Computed values

Task: estimate the GGA-PBEsol result for the P_B defect in AlB2-type yttrium diboride (1-in-16 replacement).
Answer: substitutional energy -1.5 eV

Q: What does r2SCAN+SOC give for the Zn_Si defect in MoNi2Si2 (P4/mbm) (1-in-12 replacement) (remark: doubtful: it includes the strain energy of another functional's geometry)?
A: The substitutional energy is 1.0 eV.

Q: What does r2SCAN meta-GGA give for the Se_Sb defect (site 1 of 3) in GaAl5As3Sb3 (Pmm2) (1-in-6 replacement)?
A: The substitutional energy is -0.1 eV.

Task: estimate the DFT-LDA result for Au substituting for Pd in MgPd2Ag (P4/mmm) (1 in 16) (remark: doubtful: it includes the strain energy of another functional's geometry).
Answer: substitutional energy -0.2 eV

Q: What does r2SCAN meta-GGA give for the Cu_Ag defect in PtAg3 (Pm-3m) (1-in-24 replacement)?
A: The substitutional energy is 0.2 eV.

Task: estimate the HSE06 hybrid DFT result for the Ge_As defect in ordered Hf0.5Ti0.5As0.5P0.5 (P-3m1) (1-in-8 replacement).
Answer: substitutional energy 1.2 eV

Task: estimate the optPBE-vdW result for the Cd_In defect (site 2 of 4) in ordered In0.5Ga0.125Al0.375N (Pm) (1-in-8 replacement) (remark: doubtful: it includes the strain energy of another functional's geometry).
Answer: substitutional energy 1.9 eV

Q: What does GGA-PBEsol give for P substituting for S (next to 3 Hg and 1 Zn) in HgZn3S3Te (P3m1) (1 in 12)?
A: The substitutional energy is 1.0 eV.

Task: estimate the r2SCAN meta-GGA result for the Zn_Al defect (8-fold site) in HfNi4Al3 (R-3m) (1-in-12 replacement).
Answer: substitutional energy 0.9 eV

Task: estimate the DFT-LDA result for the Ni_Rh defect in IrRhZnAl (F-43m) (1-in-8 replacement) (remark: doubtful: it includes the strain energy of another functional's geometry).
Answer: substitutional energy 0.5 eV

Task: estimate the r2SCAN+rVV10 result for Mn substituting for Ti in Ti2NbIn (Fm-3m) (1 in 16) (remark: doubtful: the cells may be in different spin or electronic states, so their differences needn't come from the stated change).
Answer: substitutional energy 0.1 eV

Q: What does MACE-MPA-0 (machine-learned potential) give for Pb substituting for Ir in Ba2LuIrO6 (Fm-3m) (1 in 4)?
A: The substitutional energy is 0.4 eV.

Q: What does r2SCAN meta-GGA give for the Cd_Y defect in BaYF5 (C2/c) (1-in-4 replacement)?
A: The substitutional energy is 11.2 eV.

Task: estimate the HSE06 hybrid DFT result for Tl substituting for Al in Ta3Al2C (P4132) (1 in 16) (remark: doubtful: it includes the strain energy of another functional's geometry).
Answer: substitutional energy 2.0 eV

Task: estimate the MS0 result for the Bi_Ag defect in delafossite silver indium oxide (R-3m) (1-in-7 replacement) (remark: doubtful: it includes the strain energy of another functional's geometry).
Answer: substitutional energy 0.6 eV

Q: What does GGA-PBEsol give for the As_Al defect (3-fold site) in D011 nickel trialuminide (1-in-24 replacement)?
A: The substitutional energy is 0.7 eV.

Task: estimate the vdW-DF-cx result for the Sn_Si defect (site 5 of 7) in Si11C (Pmm2) (1-in-44 replacement) (remark: doubtful: it includes the strain energy of another functional's geometry).
Answer: substitutional energy 0.9 eV

Q: What does r2SCAN meta-GGA give for the Ga_Mo defect in ε-molybdenum trioxide (1-in-8 replacement) (remark: doubtful: it includes the strain energy of another functional's geometry)?
A: The substitutional energy is 4.6 eV.

Task: estimate the GGA-PBEsol result for the As_Si defect in EuPt2Si2 (C2/m) (1-in-12 replacement).
Answer: substitutional energy 0.5 eV

Task: estimate the r2SCAN+D3(BJ) result for the Ga_Te defect in TeSe2 (C2) (1-in-8 replacement).
Answer: substitutional energy -0.6 eV

Task: estimate the HSE06 hybrid DFT result for the S_N defect in SrTaNO2 (P4mm) (1-in-6 replacement) (remark: doubtful: it includes the strain energy of another functional's geometry).
Answer: substitutional energy 0.5 eV

Task: estimate the rVV10 result for the Cl_S defect (site 4 of 5) in ordered MoReS2.5Te1.5 (Pm) (1-in-10 replacement).
Answer: substitutional energy 0.7 eV

Task: estimate the PET-MAD-S 1.6 (machine-learned potential) result for the As_Sb defect in SrRu4Sb12 (Im-3) (1-in-24 replacement).
Answer: substitutional energy 0.0 eV

Task: estimate the GGA-PBEsol result for the Hg_Zn defect (4-fold site) in KZn4P3 (R-3m) (1-in-16 replacement).
Answer: substitutional energy 0.7 eV

Task: estimate the r2SCAN meta-GGA result for the Ti_Ni defect in B20 nickel monosilicide (P213) (1-in-16 replacement).
Answer: substitutional energy -0.3 eV

Task: estimate the HSE06 hybrid DFT result for the P_Sb defect (site 3 of 3) in ordered In0.2Ga0.8As0.4Sb0.6 (R3m) (1-in-9 replacement) (remark: doubtful: it includes the strain energy of another functional's geometry).
Answer: substitutional energy -0.3 eV

Task: estimate the r2SCAN meta-GGA result for the As_Se defect (site 1 of 3) in Zn7S4Se3 (R3m) (1-in-9 replacement).
Answer: substitutional energy 2.1 eV

Q: What does optB88-vdW give for W substituting for Pt in PtIn2 (Fm-3m) (1 in 8) (remark: doubtful: it includes the strain energy of another functional's geometry)?
A: The substitutional energy is 4.1 eV.

Task: estimate the MACE-MPA-0 (machine-learned potential) result for the Cd_Zn defect in Cu3Zn (I4/mmm) (1-in-9 replacement).
Answer: substitutional energy 0.6 eV

Q: What does r2SCAN+rVV10 give for the Cd_Pd defect in Y2CoPdC (P4/mmm) (1-in-6 replacement)?
A: The substitutional energy is 0.8 eV.

Q: What does MACE-MPA-0 (machine-learned potential) give for Pd substituting for Pt (next to 4 Pt and 8 W) in WPt (Amm2) (1 in 18)?
A: The substitutional energy is 0.4 eV.

Q: What does GGA-PBEsol give for the Ta_Ge defect in half-Heusler TiPtGe (F-43m) (1-in-8 replacement)?
A: The substitutional energy is 3.5 eV.